Calculated properties

amorphous ternary oxide containing indium and zinc in a mole ratio of 2 to 1, In atom (bonded to 6 O at 2.08 to 2.51 Å), quenched structure 6, no defects
functional: r2SCAN with semicore states
remark: such values missed their lab check, which had only other elements; a learned potential made the glass
¹¹⁵In quadrupole coupling C_Q (eQV_zz/h): -339 MHz

amorphous indium gallium zinc oxide with an atomic ratio of In:Ga:Zn = 2:1:1, In atom (bonded to 6 O at 2.10 to 2.23 Å), quenched structure 8, no defects
functional: r2SCAN with semicore states
remark: such values missed their lab check, which had only other elements; a learned potential made the glass
¹¹⁵In quadrupole coupling C_Q (eQV_zz/h): -103 MHz

amorphous indium gallium zinc oxide with an atomic ratio of In:Ga:Zn = 1:1:2, In atom (bonded to 6 O; 3.54 Å from the defect) at interstitial H (charge -1; as H on metal; nearest metals Zn at 1.6 Å, Ga at 1.7 Å, Ga at 3.5 Å, In at 3.5 Å and In at 3.6 Å)
functional: HSE06 on r2SCAN geometries
remark: such values missed their lab check, which had only other elements; a learned potential made the glass; usually not the lowest form at this charge
¹¹⁵In quadrupole coupling C_Q (eQV_zz/h): 272 MHz

amorphous indium gallium zinc oxide with an atomic ratio of In:Ga:Zn = 2:1:2, In atom (bonded to 6 O; 3.70 Å from the defect) at an O vacancy with one H 2.1 Å away (charge -1; as H on metal; the missing O was bonded to 3 In and 1 Zn; the metals nearest to the vacant site are Zn at 1.7 Å, In at 1.7 Å, In at 2.1 Å, In at 2.6 Å and Zn at 3.6 Å)
functional: LAK on r2SCAN geometries
remark: such values missed their lab check, which had only other elements; a learned potential made the glass; it may ionize in a larger cell; metals trap two of the electrons, and in HSE06 such forms are almost never as stable as charge +1
¹¹⁵In quadrupole coupling C_Q (eQV_zz/h): 188 MHz

amorphous ternary oxide containing indium and gallium in a mole ratio of 1 to 5, In atom (bonded to 5 O; to 6 O without the defect; 2.30 Å from the defect) at an O vacancy (charge +2; the missing O was bonded to 1 In and 2 Ga; nearest metals Ga at 2.2 Å, In at 2.3 Å, Ga at 2.7 Å, Ga at 2.9 Å and Ga at 3.3 Å)
functional: HSE06 on r2SCAN geometries
remark: such values missed their lab check, which had only other elements; a learned potential made the glass
¹¹⁵In quadrupole coupling C_Q (eQV_zz/h): 217 MHz

amorphous ternary oxide containing indium and zinc in a mole ratio of 1 to 1, In atom (bonded to 5 O and 1 H; to 6 O without the defect; 2.08 Å from the defect) at an O vacancy holding two H (charge 0; as two H on metals; the missing O was bonded to 2 In and 2 Zn; nearest metals Zn at 2.0 Å, In at 2.1 Å, Zn at 2.5 Å, In at 2.7 Å and In at 3.4 Å)
functional: DFT (r2SCAN)
remark: such values missed their lab check, which had only other elements; a learned potential made the glass; the structure isn't a minimum in HSE06
¹¹⁵In quadrupole coupling C_Q (eQV_zz/h): 211 MHz
electric field gradient asymmetry parameter: 0.54

amorphous indium gallium zinc oxide with an atomic ratio of In:Ga:Zn = 3:1:1, In atom (bonded to 5 O; 2.91 Å from the defect) at an O vacancy holding one H (charge -1; as H on metal; the missing O was bonded to 2 In, 1 Ga and 1 Zn; nearest metals Zn at 2.0 Å, Ga at 2.1 Å, In at 2.3 Å, In at 2.5 Å and In at 3.2 Å)
functional: LAK on r2SCAN geometries
remark: such values missed their lab check, which had only other elements; a learned potential made the glass; it may ionize in a larger cell; metals trap two of the electrons, and in HSE06 such forms are almost never as stable as charge +1
¹¹⁵In quadrupole coupling C_Q (eQV_zz/h): -103 MHz

amorphous indium gallium zinc oxide with an atomic ratio of In:Ga:Zn = 1:2:1, In atom (bonded to 4 O; to 5 O without the defect; 3.11 Å from the defect) at interstitial H (charge -1; as a hydroxyl; nearest metals Ga at 2.4 Å, Ga at 2.5 Å, In at 3.1 Å, Ga at 3.3 Å and Ga at 3.3 Å)
functional: LAK on r2SCAN geometries
remark: such values missed their lab check, which had only other elements; a learned potential made the glass; metals trap two of the electrons, and in HSE06 such forms are almost never as stable as charge +1; includes a lasting rearrangement of the glass
¹¹⁵In quadrupole coupling C_Q (eQV_zz/h): 344 MHz

amorphous ternary oxide containing indium and zinc in a mole ratio of 5 to 1, In atom (bonded to 6 O; 2.93 Å from the defect) at interstitial H (charge -1; as a hydroxyl; nearest metals In at 2.4 Å, Zn at 2.5 Å, In at 2.7 Å, In at 2.9 Å and In at 2.9 Å)
functional: HSE06 on r2SCAN geometries
remark: such values missed their lab check, which had only other elements; a learned potential made the glass; it may ionize in a larger cell; metals trap two of the electrons, and in HSE06 such forms are almost never as stable as charge +1
¹¹⁵In quadrupole coupling C_Q (eQV_zz/h): 375 MHz

amorphous ternary oxide containing indium and gallium in a mole ratio of 2 to 1, In atom (bonded to 5 O at 2.05 to 2.41 Å), quenched structure 5, no defects
functional: r2SCAN with semicore states
remark: such values missed their lab check, which had only other elements; a learned potential made the glass
¹¹⁵In quadrupole coupling C_Q (eQV_zz/h): 329 MHz

amorphous indium gallium zinc oxide with an atomic ratio of In:Ga:Zn = 10:1:1, In atom (bonded to 5 O; 2.71 Å from the defect) at interstitial H (charge -1; as a hydroxyl; nearest metals In at 2.4 Å, In at 2.5 Å, In at 2.7 Å, In at 2.9 Å and Ga at 3.2 Å)
functional: LAK on r2SCAN geometries
remark: such values missed their lab check, which had only other elements; a learned potential made the glass; it may ionize in a larger cell; metals trap two of the electrons, and in HSE06 such forms are almost never as stable as charge +1; includes a lasting rearrangement of the glass
¹¹⁵In quadrupole coupling C_Q (eQV_zz/h): 374 MHz

amorphous In-Ga-Zn oxide (In:Ga:Zn = 5:1:6), In atom (bonded to 5 O; 3.78 Å from the defect) at an O vacancy holding one H (charge -1; as H on metal; the missing O was bonded to 2 In and 2 Zn; nearest metals Zn at 2.0 Å, In at 2.0 Å, Zn at 2.2 Å, In at 2.4 Å and Zn at 3.1 Å)
functional: HSE06 on r2SCAN geometries
remark: such values missed their lab check, which had only other elements; a learned potential made the glass; it may ionize in a larger cell; metals trap two of the electrons, and in HSE06 such forms are almost never as stable as charge +1; the sign means little, as η is near 1
¹¹⁵In quadrupole coupling C_Q (eQV_zz/h): -281 MHz